## Hf5ZrN6 (C2/m)
rev-vdW-DF2 results
remark: doubtful: it includes the strain energy of another functional's geometry
formation energy per atom: -2.02 eV/atom